{"compound": "SnO2", "space_group": "P63mc", "system": "sheet, 1 layer", "method": "LDA", "EA [eV]": 5.85, "lab value": "SnO2 (P42/mnm): electron affinity 4.3 eV"}
{"compound": "AuNaTe", "space_group": "#194", "system": "(11-20) facet, 4.7 Å thin film", "method": "HSEsol", "EA [eV]": 2.91}